DFT results

We ran DFT-r2SCAN on a freestanding 0.66-nm-thick (112)-oriented thin film of tetragonal NbP (niobium phosphide) in I41md, No. 109 ([1-10] transport at 300 K, asymmetrically terminated film of 6 atomic planes, Nb-terminated top side decorated with ordered H adatoms at an areal density of 3.4 nm⁻²) (remark: not checked against measurements; very sensitive to the Fermi level; for the clean film: magnetic here, unlike the bulk, perhaps spuriously; for the clean film: functionals differ widely on its moments) and found that its ratio to the clean film's ballistic conductance (along the same crystal direction) is 1.91. We ran DFT-r2SCAN on a freestanding 1.17-nm-thick (001)-oriented thin film of tetragonal TaAs (tantalum arsenide) in I41md, No. 109 (8 atomic planes, different top and bottom terminations (top: Ta), ordered array of 8.4 O adatoms per nm² on the upper surface, at 300 K, current flow in the better-conducting in-plane ⟨100⟩ direction) (remark: not checked against measurements; for the clean film: a lower magnetic state may have been missed; for the clean film: magnetic here, unlike the bulk, perhaps spuriously) and found that its ratio to the clean film's ballistic conductance (along the same crystal direction) is 1.12.